Computed values

[r²SCAN] MgZrO3 (R-3): heat of formation = -3.4 eV per atom
[HSEsol] Br6 Na2 Te1 (P-31m): mean atomic volume = 31 Å^3/atom